[r2SCAN+rVV10 with HSE06 band edges] AlSb(110)/SrS2(001) heterointerface, lattice match 3: valence offset (film less substrate) = -0.101 eV, conduction offset (film less substrate) = -0.923 eV
[r2SCAN+rVV10 with HSE06 band edges] Sn(100) deposited on Y2SiO5(001): electron barrier = 3.26 eV
[r²SCAN] BaPbF4 in P4/mmm, tetragonal: shear modulus = 25 GPa, Young's modulus = 66 GPa
[r2SCAN+rVV10] In(110) on top of TeO2(101): shortest distance across = 2.19 Å, interface dipole = -0.335 eV
[r²SCAN] ZrCuSiAs(112) in P4/nmm, tetragonal: surface energy = 1.40 J/m²
[r2SCAN+rVV10] Pm-3m Fe4N(110) on Imm2 Cu2SnTe3(010): work of separation = 1.92 J/m², shortest distance across = 2.50 Å, contact potential = -0.637 eV
[r2SCAN+rVV10] Fm-3m Cu(110) on F-43m InAs(110): shortest distance across = 2.45 Å, interface dipole = 0.216 eV
[r2SCAN+rVV10 with HSE06 band edges] bilayer with Cu2WS4 on top of HfSSe (remark: this method failed a lab check: barrier for holes): hole barrier from the lower sheet into the upper = 0.154 eV
[r2SCAN+rVV10] Mg(10-10) on top of HfO2(010) (Pbca) (remark: this method failed a lab check: work of separation): work of separation = 1.43 J/m²
[r2SCAN+rVV10] Sn(100) on In2O3(0001) (corundum structure): spacing = 2.18 Å
[r²SCAN] Sr in contact with AlGaAs2(001): interface energy = -2.26 J/m²
[r2SCAN+rVV10] Li(100) on top of Cr5B3(001): work of separation = 2.59 J/m², shortest distance across = 2.30 Å, contact potential = -2.36 eV
[r2SCAN+rVV10] Fm-3m Pb(100) on Pm-3m TiIr3(100): work of separation = 2.93 J/m², shortest distance across = 2.76 Å, contact potential = -1.36 eV
[r2SCAN+rVV10] CuAl(001) on top of LaH2(111): work of separation = 1.90 J/m², shortest distance across = 1.65 Å, contact potential = 1.90 eV
[r2SCAN with HSE06 band edges] Gd in contact with ZnTe(001) (remark: this method failed a lab check: a barrier's change between two contacts on one III–V crystal; this method failed a lab check: a barrier's change between two nitrides or other such compounds on Si or Ge; 4f levels left out): electron barrier = 1.06 eV, hole barrier = 0.900 eV
[r2SCAN+rVV10] InSe(0001) (P6_3/mmc) on top of La2O2Se(0001), lattice match 2: work of separation = 0.295 J/m², shortest distance across = 3.12 Å, interface dipole = 0.205 eV